First-principles data

OH-terminated amorphous Ta2O5 (4.7 OH nm⁻²), reaction Ru(tmm)(CO)3 → Ru(tmm)(CO)2* + CO (Ru(tmm)(CO)3 = tricarbonyl(trimethylenemethane)ruthenium) at a full inhibitor layer of acetylacetone (enol) (bound by Hacac + OH* → C5H7O2* + H2O; 3.1 per nm²), less one molecule per cell,, 1.27 nm² surface unit cell, gas-phase pressure of 10 Pa by transition-state theory on HSE06-D3(BJ)//r2SCAN+rVV10 (remark: not checked against measurements; an unconfirmed saddle; one patch of a glass that a learned potential made; the slab has a lower form; with estimated vibrations) => Arrhenius activation energy of the surface reaction starting from the adsorbed state at 250 °C 1.65 eV, log10 of the surface reaction rate constant relative to the adsorbed state, k in s⁻¹, T = 250 °C -1.7, log10(k_rev/s⁻¹) at 250 °C 10.6, log10 of the fraction of impinging molecules that react at 250 °C -11.2
clean (0001) surface of ruthenium, reaction Ru(dmpd)2 → C14H21Ru* + H* (by C-H scission; Ru(dmpd)2 = bis(2,4-dimethylpentadienyl)ruthenium) at a full inhibitor layer of (dimethylamino)trimethylsilane (bound by SiMe3(NMe2) → SiC5H14N* + ½ H2; 1.9 per nm²), less one molecule per cell,, 1.57 nm² surface unit cell, gas-phase pressure of 10 Pa by transition-state theory on optB88-vdW//r2SCAN+rVV10 (remark: not checked against measurements; the inhibitors move aside, over an unknown barrier; with estimated vibrations) => Arrhenius activation energy of the surface reaction starting from the adsorbed state at 250 °C 0.09 eV, log10 of the surface reaction rate constant relative to the adsorbed state, k in s⁻¹, T = 250 °C 12.2, log10(k_rev/s⁻¹) at 250 °C 6.6, log10 of the fraction of impinging molecules that react at 250 °C 0.0
net deposition reaction TaF5 (g) + 13⁄2 Si2H6 (g) -> TaSi2 (s) + 5⁄4 SiF4 (g) + 39⁄4 SiH4 (g) by ωB97M-V with measured sublimation enthalpies and rev-vdW-DF2's formation energy of the solid (remark: this method missed its lab check) => enthalpy of reaction at 298 K -4.67 eV
gaseous bis(1-dimethylamino-2-methyl-2-propoxo)nickel (Ni(dmamp)2), C atom (bonded to 2 H, N and C; one of 2 alike), isolated gas-phase molecule by r2SCAN+rVV10 => shortest C–H bond 1.09 Å, distance from C to its farthest bonded H neighbor 1.10 Å, carbon–nitrogen bond length 1.50 Å, bond distance R(C–C) 1.53 Å
4H-silicon carbide, Ni replacing C, 4H, C k site, neutral defect, directionally averaged by PBEsol (partly with r2SCAN force constants) + T-matrix and Boltzmann transport (remark: the same calculation in r2SCAN missed its lab check; from a small supercell, whose images affect the defect strongly) => lattice thermal conductivity at room temperature for a defect concentration of 1 × 10¹⁷ cm⁻³ 418 W/m-K, k_L (300 K, defect conc. 1e18 cm⁻³) 373 W/m-K, lattice thermal conductivity at room temperature for a defect concentration of 1 × 10¹⁹ cm⁻³ 255 W/m-K, phononic thermal conductivity at room temperature with 1 × 10²⁰ defects per cubic centimeter 113 W/m-K
Ag solute atom at the [1-10]-axis Σ11 symmetric tilt CSL boundary on the (332) plane of fcc Cu, areal solute density 1/1.20 nm⁻² by DFT-PBEsol (remark: only its sign in r2SCAN was checked against measurements) => Rice-Wang change in work of separation per solute atom, solute at its most stable site on either fracture surface (negative if embrittling) -0.24 eV
OH-terminated amorphous HfO2 (6.7 OH nm⁻²), reaction O-H* + HfCp2Me2 → O-Hf(C5H5)Me2* + CpH (HfCp2Me2 = bis(cyclopentadienyl)dimethylhafnium) at a full inhibitor layer of butanethiol (bound by BuSH + OH* → C4H9S* + H2O; 3.3 per nm²), less one molecule per cell,, 1.19 nm² surface unit cell, gas-phase pressure of 10 Pa by transition-state theory on rev-vdW-DF2//r2SCAN+rVV10 (remark: not checked against measurements; one patch of a glass that a learned potential made; with estimated vibrations) => log10 of the surface reaction rate constant relative to the adsorbed state, k in s⁻¹, T = 250 °C -0.7
α-quartz silica, O-site vacancy complexed with P replacing Si, charge +1, atom: P with 3 O at 1.55 to 1.56 Å and 1 Si at 2.42 Å, part of the defect by DFT (r2SCAN) => ground-state Bader charge of P 2.43 e